- β-Ga$_{2}$O$_{3}$, vacant gallium site next to calcium incorporated on the gallium sublattice, Ga sites: CN = 4 to O, d$_{avg}$ = 1.84 Å, and CN = 6 to O, d$_{avg}$ = 2.00 Å, M = 1 μB (q = +1), 2 μB (q = 0): DD-r²SCAN (remark: the same atoms are lower as another defect; the spin is unsure; may be a broken-symmetry spin state; the host also self-traps holes; such barriers missed their lab check, and real ones can be far lower) Marcus capture barrier (hole capture at charge 0) 0.04 eV
- 4H-SiC (P63mc), S on C's site next to a vacancy of C, on the hexagonal site of C and the quasi-cubic site of C, net spin 0 μB at charge +2 and 1 μB at charge +1: HSE06 hybrid DFT (remark: such barriers missed their lab check, and real ones can be far lower) Marcus capture barrier (electron capture at charge +2) 0.29 eV, classical capture barrier from the configuration-coordinate curves (hole capture at charge +1) 0.51 eV, Marcus capture barrier (hole capture at charge +1) 0.22 eV
- bixbyite In2O3 (Ia-3), Ir on In's site, on the In site with 6 O neighbours at a mean 2.18 Å, net spin 3 μB at charge +3 and 2 μB at charge +2: HSE06 hybrid DFT (remark: such barriers missed their lab check, and real ones can be far lower) Marcus capture barrier (electron capture at charge +3) 0.91 eV
- monoclinic ZrO$_{2}$ (P2$_{1}$/c), interstitial carbon, overall spin moment 0 μB when the defect charge is 0, 1 μB when it is -1, metastable arrangement when it is 0: HISS (remark: one charge is never the lowest (negative U); a lower electronic state was found; the host also self-traps holes; such barriers missed their lab check, and real ones can be far lower) Marcus capture barrier (hole capture at charge -1) 1.21 eV